compound & space group & system & theory & result \\
\hline
Co7 V3 & C2/m & -1% (100) biaxial strain & DFT-PBEsol & D(E) averaged from about 0.2 eV below to about 0.2 eV above E_F 0.957 states/eV per atom; elastic strain energy 3.439 meV atom⁻¹; mean biaxial stress (tension positive) -5.235 GPa \\
I1 O6 Pt1 Rb1 & P312 & - & MACE-MPA-0 (machine-learned potential) & second-order elastic constant C44 11.95 GPa; isotropic Poisson ratio (VRH) 0.302; longitudinal wave speed c_L in a polycrystal 3.650 km s⁻¹; aggregate shear-wave velocity V_S 1.945 km s⁻¹; Debye temperature from elastic wave velocities 250.4 K \\